DFT results

Task: estimate the r2SCAN with HSE06 band edges result for Mg on InP(001) (remark: this method failed a lab check: a barrier's change between two contacts on one III–V crystal; this method failed a lab check: a barrier's change between two nitrides or other such compounds on Si or Ge).
Answer: barrier height ΦBn -0.00540 eV and barrier height ΦBp 1.34 eV

Q: What does r2SCAN+rVV10 with HSE06 band edges give for monolayer SnSe2 on Os(10-10) (remark: the sheet didn't stay whole; this method failed a lab check: a barrier's change between two contacts, against spectra)?
A: The barrier height ΦBn is 0.349 eV and the barrier height ΦBp is 1.09 eV.

Task: estimate the r2SCAN+rVV10 with HSE06 band edges result for P42/mnm MoO2(101) on P-43m Cu3TaS4(110) (remark: this method failed a lab check: a barrier's change between two metals on one substrate).
Answer: barrier height ΦBn 1.26 eV and barrier height ΦBp 1.59 eV

Q: What does r2SCAN+rVV10 with HSE06 band edges give for Pm-3m YPt3(100) on I-42d CuPN2(101) (remark: this method failed a lab check: a barrier's change between two metals on one substrate)?
A: The barrier height ΦBn is 1.89 eV and the barrier height ΦBp is 1.40 eV.

Task: estimate the r2SCAN+rVV10 with HSE06 band edges result for P63/mmc La(0001) on P63/mmc AgAlO2(11-20) (remark: this method failed a lab check: a barrier's change between two metals on one substrate).
Answer: barrier height ΦBn 0.656 eV and barrier height ΦBp 2.22 eV

Task: estimate the r2SCAN+rVV10 with HSE06 band edges result for the hexagonal Os(0001)/rhombohedral PrAlO₃(10-11) contact, coincidence cell 2 (remark: this method failed a lab check: a barrier's change between two metals on one substrate; 4f levels left out).
Answer: barrier height ΦBn 1.89 eV and barrier height ΦBp 3.55 eV

Task: estimate the r2SCAN+rVV10 with HSE06 band edges result for the hexagonal Ti₂AlN(0001)/cubic GaP(111)B contact (remark: this method failed a lab check: a barrier's change between two metals on one substrate).
Answer: barrier height ΦBn 1.20 eV and barrier height ΦBp 1.02 eV

Q: What does r2SCAN+rVV10 with HSE06 band edges give for the cubic FeNi₃(100)/tetragonal Ca₄Bi₂O(001) contact (remark: this method failed a lab check: a barrier's change between two metals on one substrate)?
A: The barrier height ΦBn is 0.162 eV and the barrier height ΦBp is 0.761 eV.

Task: estimate the r2SCAN with HSE06 band edges result for Er3Si5 on Si(111), with segregated Au (remark: this method failed a lab check: a barrier's change on adding atoms; 4f levels left out).
Answer: barrier height ΦBn 0.193 eV and barrier height ΦBp 0.926 eV

Q: What does r2SCAN+rVV10 with HSE06 band edges give for the cubic LaRh₂(111)/rhombohedral GaGeTe(0001) contact (remark: this method failed a lab check: a barrier's change between two metals on one substrate)?
A: The barrier height ΦBn is 0.299 eV and the barrier height ΦBp is 0.505 eV.

Task: estimate the r2SCAN+rVV10 with HSE06 band edges result for Nb(110) on HfO2(110) (polar orthorhombic hafnia structure).
Answer: barrier height ΦBn 1.96 eV

Task: estimate the r2SCAN+rVV10 with HSE06 band edges result for P-6m2 WN(0001) on I4/mmm Ba2ZrS4(001) (remark: this method failed a lab check: a barrier's change between two metals on one substrate).
Answer: barrier height ΦBn -1.37 eV and barrier height ΦBp 2.74 eV